Calculated properties

Compound & Symmetry & System & Theory & Remark & Result \\
\hline
monoclinic hafnium dioxide & P2$_1$/c & Si substitutional on Hf (Si$_\text{Hf}$), μ$_{tot}$(q = 0) = 0 μB, μ$_{tot}$(q = -1) = 1 μB, q = 0 in a metastable atomic configuration & HSE06 hybrid DFT & other motions may carry the capture; one vibration describes it poorly; the host also self-traps holes; from an extrapolated curve; such barriers missed their lab check, and real ones can be far lower & non-radiative hole-capture barrier by Marcus theory, starting from charge state -1 0.74 eV \\
beta-Si3N4 & P63/m & interstitial O, net spin 1 μB at charge -1 and 0 μB at charge -2 & r2SCAN meta-GGA & one charge is never the lowest (negative U); the carrier changes its orbital on the way; one vibration describes it poorly; from an extrapolated curve; such barriers missed their lab check, and real ones can be far lower & non-radiative electron-capture barrier by Marcus theory, starting from charge state -1 0.13 eV; ΔE$_b$ for hole capture, q = -2 (classical, from potential energy curves along the configuration coordinate) 0.05 eV; non-radiative hole-capture barrier by Marcus theory, starting from charge state -2 0.01 eV \\